DFT results

freestanding (101)-oriented Hf0.5Zr0.5O2 thin film 8 cation layers thick, cut from the ferroelectric orthorhombic Pca2_1 phase, polar c axis, alternate Hf and Zr layers, under +1.5% biaxial strain, OH⁻/H⁺ capping, 1 of each per 38 Å² cell, OH⁻ on the positive face and H⁺ on the negative face by HSE06 on r2SCAN+rVV10 geometries (remark: this method missed its lab check; sensitive to the arrangement of H; the k-mesh can miss a band edge) -> ionisation energy (from the bulk band edge, polarization's positive face) 8.27 eV, ionisation energy (from the bulk band edge, polarization's negative face) 6.52 eV
free-standing (101) slab of tetragonal (P42/nmc) Hf0.5Zr0.5O2 with 6 cation layers, indexed on a 3.6 × 3.6 × 5.2 Å cell, Hf and Zr in alternate planes, with 2 H2O taken up on each face, doped with 2 Y for Hf and 1 O vacancy per 45 Å² cell, dopants in the middle layers by one-shot HSE06 on r2SCAN+rVV10 orbitals and geometries (remark: not checked against measurements; sensitive to the arrangement of H; the k-mesh can miss a band edge) -> ionisation energy (face with the higher vacuum level before doping) 7.67 eV, ionisation energy (face with the lower vacuum level before doping) 7.12 eV, electron affinity (face with the higher vacuum level before doping) 2.19 eV, electron affinity (face with the lower vacuum level before doping) 1.64 eV, calculated band gap (counting any surface states) 5.49 eV
free-standing Hf0.5Zr0.5O2 slab (parent phase: monoclinic P21/c, orientation: (001), cation layers: 6), Hf and Zr alternating by plane, 2×1 in-plane cell, bare surfaces, substitutional Sm on Hf (2) and O vacancies (1) per 53 Å² cell, dopants in the outermost cation layer at the face with the lower undoped vacuum level by r2SCAN+rVV10 (remark: not checked against measurements; the k-mesh can miss a band edge; 4f levels left out) -> ionisation energy (face with the higher vacuum level before doping) 8.10 eV, ionisation energy (face with the lower vacuum level before doping) 6.18 eV, electron affinity (face with the higher vacuum level before doping) 4.00 eV, electron affinity (face with the lower vacuum level before doping) 2.08 eV, calculated band gap (counting any surface states) 4.10 eV
free-standing HfO2 slab (parent phase: cubic Fm-3m, orientation: (111), cation layers: 5), NH groups replacing surface oxygen one for one, 2 per 44 Å² on each face by r2SCAN+rVV10 (remark: not checked against measurements; the film left that phase as it relaxed, and what it became depends on the search; sensitive to the arrangement of H; the k-mesh can miss a band edge) -> ionisation energy (mean of both faces) 5.58 eV, electron affinity (mean of both faces) 1.54 eV, calculated band gap (counting any surface states) 4.04 eV
freestanding anatase (I41/amd) TiO2 (101) slab with 4 cation layers, 2×1 cell, 1 × (O → 2 Cl) on each face, 39 Å² cell by one-shot HSE06 on r2SCAN+rVV10 orbitals and geometries (remark: this method missed its lab check; the k-mesh can miss a band edge) -> ionisation energy (from the bulk band edge, mean of both faces) 9.50 eV
free-standing GeO2 in the rutile structure (P42/mnm, (110) slab, thickness = 4 cation layers), 2×1 surface unit cell, area 36 Å², NH3 adsorbed on both sides, 2 on each by one-shot HSE06 on r2SCAN+rVV10 orbitals and geometries (remark: not checked against measurements; sensitive to the arrangement of H; the k-mesh can miss a band edge) -> ionisation energy (mean of both faces) 6.92 eV, electron affinity (mean of both faces) 2.62 eV, calculated band gap (counting any surface states) 4.30 eV
free-standing fluorite (Fm-3m) CeO2(111) slab with 5 cation layers, 2 Cl in place of one O, substitution density 1 per 51 Å² on each surface by r2SCAN+rVV10 (remark: not checked against measurements; the k-mesh can miss a band edge) -> ionisation energy (mean of both faces) 7.63 eV, electron affinity (mean of both faces) 5.91 eV, calculated band gap (counting any surface states) 1.72 eV
a free-standing (110) film of 10 cation layers cut from rock salt (Fm-3m) AlN, 2×2 cell, with 2 H2O taken up on each face per 46 Å² cell by r2SCAN+rVV10 (remark: the same calculation in HSE06 missed its lab check; sensitive to the arrangement of H; the k-mesh can miss a band edge) -> ionisation energy (from the bulk band edge, mean of both faces) 3.90 eV
free-standing HfO2 slab (parent phase: monoclinic P21/c, orientation: (-111), cation layers: 6), unpassivated, 44 Å² surface cell containing 2 Y_Hf and 1 oxygen vacancy, dopants mid-slab by r2SCAN+rVV10 (remark: not checked against measurements; the k-mesh can miss a band edge) -> ionisation energy (face with the higher vacuum level) 6.86 eV, ionisation energy (face with the lower vacuum level) 6.33 eV, electron affinity (face with the higher vacuum level) 3.39 eV, electron affinity (face with the lower vacuum level) 2.86 eV, calculated band gap (counting any surface states) 3.47 eV
a free-standing (111) film of 6 cation layers cut from polar orthorhombic (Pca21) Hf0.5Zr0.5O2, polar axis c, Hf and Zr in alternate planes, with 1 × (OH⁻ added on the positive face and H⁺ added on the negative face), doped with 1 Ti for Hf per 45 Å² cell, dopants in the outermost cation layer at the polarization's negative face by one-shot HSE06 on r2SCAN+rVV10 orbitals and geometries (remark: not checked against measurements; sensitive to the arrangement of H; the k-mesh can miss a band edge) -> ionisation energy (polarization's positive face) 7.35 eV, ionisation energy (polarization's negative face) 6.83 eV, electron affinity (polarization's positive face) 2.63 eV, electron affinity (polarization's negative face) 2.11 eV, calculated band gap (counting any surface states) 4.71 eV
freestanding (001)-oriented ZrO2 thin film 6 cation layers thick, cut from the ferroelectric orthorhombic Pca2_1 phase, polar along c, 1×2 in-plane supercell, 2 ion pairs adsorbed (OH⁻ on the positive side, H⁺ on the negative side), 2 substitutional neodymium on zirconium sites and 1 oxygen vacancy per 53 Å² supercell, dopants in the cation plane nearest the positive polar surface by r2SCAN+rVV10 (remark: not checked against measurements; includes a lasting rearrangement of the host; sensitive to the arrangement of H; the k-mesh can miss a band edge; 4f levels left out) -> ionisation energy (polarization's positive face) 6.14 eV, ionisation energy (polarization's negative face) 5.51 eV, electron affinity (polarization's positive face) 2.33 eV, electron affinity (polarization's negative face) 1.70 eV, calculated band gap (counting any surface states) 3.81 eV
freestanding (001)-oriented ZrO2 thin film 6 cation layers thick, cut from the ferroelectric orthorhombic Pca2_1 phase, polar axis along c, 1×2 supercell, positive face with 2 added OH⁻ and negative face with 2 added H⁺, 1 substitutional Ce on Zr per 53 Å² cell, dopants in the middle layers by r2SCAN+rVV10 (remark: not checked against measurements; sensitive to the arrangement of H; the k-mesh can miss a band edge) -> ionisation energy (polarization's positive face) 6.83 eV, ionisation energy (polarization's negative face) 5.70 eV, electron affinity (polarization's positive face) 4.67 eV, electron affinity (polarization's negative face) 3.54 eV, calculated band gap (counting any surface states) 2.16 eV
a free-standing (100) film of 6 cation layers cut from β (C2/m) Ga2O3, indexed on a 12.2 × 3.0 × 5.8 Å cell, 2×1 cell, bare, doped with 2 N for O and 1 O vacancy per 35 Å² cell, dopants in the middle layers by r2SCAN+rVV10 (remark: not checked against measurements; the k-mesh can miss a band edge) -> ionisation energy (face with the higher vacuum level) 6.77 eV, ionisation energy (face with the lower vacuum level) 5.51 eV, electron affinity (face with the higher vacuum level) 5.60 eV, electron affinity (face with the lower vacuum level) 4.34 eV, calculated band gap (counting any surface states) 1.18 eV
free-standing (101) slab of tetragonal (P42/nmc) HfO2 with 6 cation layers, indexed on a 3.6 × 3.6 × 5.2 Å cell, with 2 H2O taken up on each face, doped with 2 Al for Hf and 1 O vacancy per 45 Å² cell, dopants in the outermost cation layer at the face with the lower vacuum level before doping by one-shot HSE06 on r2SCAN+rVV10 orbitals and geometries (remark: not checked against measurements; includes the doped film's leaving its phase; sensitive to the arrangement of H; the k-mesh can miss a band edge) -> ionisation energy (face with the higher vacuum level before doping) 7.72 eV, ionisation energy (face with the lower vacuum level before doping) 5.75 eV, electron affinity (face with the higher vacuum level before doping) 2.96 eV, electron affinity (face with the lower vacuum level before doping) 0.98 eV, calculated band gap (counting any surface states) 4.77 eV
free-standing TiO2 in the rutile structure (P42/mnm, (110) slab, thickness = 6 cation layers), bare 2×1 supercell of 38 Å² with 1 Y substituting for Ti and 1 interstitial H, dopants in cation layer 2 from the surface by r2SCAN+rVV10 (remark: not checked against measurements; the k-mesh can miss a band edge) -> ionisation energy (face near the dopants) 7.77 eV, ionisation energy (far face) 7.58 eV, electron affinity (face near the dopants) 5.43 eV, electron affinity (far face) 5.24 eV, calculated band gap (counting any surface states) 2.34 eV
freestanding (111)-oriented HfO2 thin film 6 cation layers thick, cut from the ferroelectric orthorhombic Pca2_1 phase, polar axis c, with 1 × (OH⁻ added on the positive face and H⁺ added on the negative face), doped with 1 Ti for Hf per 45 Å² cell, dopants in the middle layers by one-shot HSE06 on r2SCAN+rVV10 orbitals and geometries (remark: not checked against measurements; sensitive to the arrangement of H; the k-mesh can miss a band edge) -> ionisation energy (polarization's positive face) 7.29 eV, ionisation energy (polarization's negative face) 6.79 eV, electron affinity (polarization's positive face) 2.64 eV, electron affinity (polarization's negative face) 2.14 eV, calculated band gap (counting any surface states) 4.65 eV